DFT results

1. hydroxyl-covered monoclinic HfO2(001) with 7.6 bridged OH groups per nm², band of the antisymmetric Hf-O stretch of OH bonded to two Hf (mixed with the symmetric Hf-O stretch of OH bonded to two Hf; Hf-O stretch of OH bonded to two Hf; 2 modes per cell) at the reacting site after the step O-H* + O-HfCl3* → (O)2HfCl2* + HCl (earlier: HfCl4 binds at O-H and loses Cl as HCl; one surface proton had also moved), 1.1 nm² cell: GGA-PBEsol (remark: such values missed their lab check in r2SCAN+rVV10; the product may have lower forms; less sure, as it couples to atoms that were held) intensity-weighted centroid of the harmonic frequencies 510 cm-1
2. α-cristobalite SiO2(101) with 4.9 single silanols per nm², band of the Hf-O stretch of OH bonded to Hf (mixed with the bend of OH bonded to Hf; the lower in wavenumber of 2 such; 2 modes per cell) at the reacting site before the step Hf-O-H* + ZrCl4 → Hf-O-ZrCl3* + HCl (earlier: HfCl4 binds at O-H and loses Cl as HCl, then H2O replaces the grafted group's Cl with OH, releasing HCl (three times)), 1.6 nm² cell: rev-vdW-DF2 mean length of the bonds involved in the stretch 2.028 angstrom